Computed values

When Nb on Zr's site in RbZr2(PO4)3 (R-3c) (in the growth that favours it most) is calculated with r²SCAN with HSE06 band edges, the charge-state +1 formation energy (E_F at the VB maximum) is -3.65 eV, the charge-state 0 formation energy (E_F at the VB maximum) is 0.33 eV, the charge-state -1 formation energy (E_F at the VB maximum) is 5.35 eV and the charge-state -2 formation energy (E_F at the VB maximum) is 11.61 eV.
We ran r²SCAN+rVV10 with HSE06 band edges on a chlorine dopant on a sulfur site in alpha-SnS (in the growth environment that most promotes this defect) (remark: further charges may be stable) and found that its charge-state -1 formation energy (E_F at the VB maximum) is 2.95 eV.
When a manganese dopant on an aluminum site in Al2Se3 (Cc, No. 9) (4a (0.03, 0.25, 0.5), allowed μ_i giving the lowest defect ΔH_f) is calculated with r²SCAN+rVV10 with HSE06 band edges, the charge-state 0 formation energy (E_F at the VB maximum) is 0.84 eV.
When Nb on Mo's site in WMoO6 (Amm2) (in the growth that favours it most) is calculated with r²SCAN with HSE06 band edges, the charge-state +2 formation energy (E_F at the VB maximum) is -0.54 eV and the charge-state -1 formation energy (E_F at the VB maximum) is 2.66 eV.
When a manganese dopant on an indium site in AgInTeS (Cc, No. 9) (in the growth environment that most promotes this defect) is calculated with r²SCAN+rVV10 with HSE06 band edges (remark: further charges may be stable), the charge-state -1 formation energy (E_F at the VB maximum) is 1.40 eV.
When a chlorine dopant on an oxygen site in C16H12K2O6 (P21/c, No. 14) (4e site (0.08, 0.66, 0.32), in equilibrium with the decomposition products of the host) is calculated with r²SCAN+rVV10 with HSE06 band edges, the charge-state +1 formation energy (E_F at the VB maximum) is 0.37 eV.
We ran r²SCAN with HSE06 band edges on interstitial Ag in AgBiF4 (P4/mmm) (in the growth that favours it most) (remark: further charges may be stable) and found that its charge-state +1 formation energy (E_F at the VB maximum) is -0.87 eV.
When a niobium dopant on a hafnium site in Hf3O3N2 (Cm, No. 8) (2a (0.73, 0, 0.88), allowed μ_i giving the lowest defect ΔH_f) is calculated with r²SCAN with HSE06 band edges (remark: further charges may be stable), the charge-state +1 formation energy (E_F at the VB maximum) is -1.86 eV, the charge-state 0 formation energy (E_F at the VB maximum) is 1.48 eV, the charge-state -1 formation energy (E_F at the VB maximum) is 5.02 eV, the charge-state -2 formation energy (E_F at the VB maximum) is 9.12 eV and the charge-state -3 formation energy (E_F at the VB maximum) is 13.17 eV.
When a bismuth dopant on a hafnium site in m-HfO2 (in the growth environment that most promotes this defect) is calculated with r²SCAN with HSE06 band edges (remark: further charges may be stable), the charge-state +1 formation energy (E_F at the VB maximum) is -0.54 eV, the charge-state 0 formation energy (E_F at the VB maximum) is 1.53 eV and the charge-state -1 formation energy (E_F at the VB maximum) is 3.52 eV.
We ran r²SCAN with HSE06 band edges on an aluminum dopant on a hafnium site in HfZrO4 (P-1, No. 2) (in the growth environment that most promotes this defect) and found that its charge-state +1 formation energy (E_F at the VB maximum) is 1.64 eV, its charge-state 0 formation energy (E_F at the VB maximum) is 2.68 eV and its charge-state -1 formation energy (E_F at the VB maximum) is 3.79 eV.
We ran r²SCAN with HSE06 band edges on F on O's site in Hf7ZrO16 (P1) (site 1a at 0.19 0.55 0.4, in the growth that favours it most) and found that its charge-state 0 formation energy (E_F at the VB maximum) is 0.95 eV.
When a sulfur-on-nitrogen antisite defect in La5O2NS4 (C2/m, No. 12) (in the growth environment that most promotes this defect) is calculated with r²SCAN with HSE06 band edges (remark: further charges may be stable), the charge-state +1 formation energy (E_F at the VB maximum) is -1.25 eV and the charge-state 0 formation energy (E_F at the VB maximum) is 0.98 eV.